First-principles data

r²SCAN run on monoclinic ordered PbZr₀.₅Ti₀.₅O₃ [No. 8] finished: bulk modulus K = 117 GPa [measured: PbZr0.5Ti0.5O3 (alloy): bulk modulus = 76 GPa (ceramic, sample possibly porous)]
SevenNet-0 (machine-learned potential) run on rhombohedral ordered Cd₀.₄Zn₀.₆S₀.₆Se₀.₄ [No. 160], (0001)-plane biaxial strain: +1.6% finished: cell volume per atom = 24.4 Å³/atom
PBE+D3 run on Hg5S3SeTe [R3m] finished: cell volume per atom = 28.3 Å³/atom
GGA-PBEsol run on Ge3SiO8 [C2/m], +0.75% shear strain between [100] and [010] finished: electron band mass = 0.29 m₀
GGA-PBEsol run on orthorhombic ordered Hf₀.₂₅Zr₀.₇₅O₂ [No. 38], +3% biaxial strain parallel to (001), zero out-of-plane strain finished: elastic strain energy = 34.14 meV atom⁻¹, direction-averaged in-plane stress σ_ip (positive for tension) = 16.02 GPa
GGA-PBEsol run on RbOH [P21/m], +1.5% biaxial strain in the (010) plane finished: a-axis lattice constant = 4.212 Å, lattice parameter b = 4.080 Å, lattice parameter c = 6.048 Å, crystal density = 3.381 g/cm^3, average nearest-neighbour interatomic distance = 1.573 Å [measured: unstrained RbOH (P21/m): density = 3.2 g/cm³ (298 K)]
PW91 run on RbLuSeTe [Pmm2] finished: electron band mass = 0.39 m₀
r²SCAN run on LuLaRu6Si4 [P6/mmm] finished: a-axis lattice constant = 5.574 Å, lattice parameter c = 7.227 Å, crystal density = 8.819 g/cm^3, average nearest-neighbour interatomic distance = 2.543 Å, smallest first-neighbour distance of lutetium = 3.218 Å, d_max from Lu to its first coordination shell = 3.613 Å
r²SCAN run on AlW [Cmmm] (remark: without LO-TO splitting) finished: highest optical phonon frequency at Γ = 361 1/cm
GGA-PBEsol run on tetragonal PbSnSeTe [No. 123] finished: cell volume per atom = 30.1 Å³/atom
GGA-PBE run on tetragonal Ba₂SnTiO₆ [No. 123] finished: cell volume per atom = 13.9 Å³/atom
GGA-PBEsol run on Cu2Al3 [P-3m1] finished: enthalpy of formation = -0.17 eV/atom
GGA-PBE run on TiO₂ (anatase), (001)-plane biaxial strain: +1.2% finished: strain perpendicular to the (001) plane = -1.684 %
r²SCAN run on Ti2SiGeO8 [Imm2], on the lattice of Sn2SiGeO8 finished: electron band mass = 1.22 m₀
DFT-LDA run on trigonal WHfSTe₃ [No. 164] finished: density of states within about 0.4 eV of the Fermi energy = 0.372 states/eV per atom
GGA-PBEsol run on rhombohedral Bi₃Sb [No. 160], (0001)-plane biaxial strain: +1.5% finished: a-axis lattice constant = 4.546 Å, lattice parameter c = 22.63 Å, crystal density = 9.208 g/cm^3, average nearest-neighbour interatomic distance = 3.059 Å, smallest first-neighbour distance of antimony = 3.033 Å, d_max from Sb to its first coordination shell = 3.385 Å
MACE-MPA-0 (machine-learned potential) run on monoclinic ordered NbAs₀.₅P₁.₅ [No. 8], uniaxial [001] strain of -2.25%, laterally clamped finished: elastic strain energy = 7.314 meV atom⁻¹, σ (uniaxial, tension positive) = -6.366 GPa
PET-OMAD-S (machine-learned potential) run on L12 Ag₃In, (111)-plane biaxial strain: -0.8% (remark: without LO-TO splitting) finished: highest optical phonon frequency at Γ = 161 1/cm
DFT-LDA run on monoclinic ordered WSe₀.₇₅Te₁.₂₅ [No. 6] (remark: doubtful: it includes the strain energy of another functional's geometry) finished: enthalpy of formation = -0.22 eV/atom
GGA-PBE run on PbHg3Se2Te2 [Pm] finished: crystal density = 7.074 g/cm^3, average nearest-neighbour interatomic distance = 2.780 Å, a-axis lattice constant = 7.804 Å, lattice parameter b = 4.641 Å, lattice parameter c = 15.95 Å, conventional-cell β = 96.69 degrees
r²SCAN run on trigonal Au₉In₂Sn [No. 164] finished: enthalpy of formation = -0.07 eV/atom
PBE+D3(BJ) run on trigonal AgSbCl₄ [No. 156] finished: crystal density = 3.848 g/cm^3, average nearest-neighbour interatomic distance = 2.628 Å, a-axis lattice constant = 4.603 Å, lattice parameter c = 8.735 Å, avg. NN distance at the Cl site (3 neighbors) = 2.810 Å
HSE06@PBE run on GaAsP₂, 2D sheet, +1.5% uniaxial strain along the shortest lattice vector, other dimensions fixed (remark: doubtful) finished: ionisation energy = 6.16 eV
PET-MAD-S 1.6 (machine-learned potential) run on B20 RuGe [P213] (remark: without LO-TO splitting) finished: highest optical phonon frequency at Γ = 289 1/cm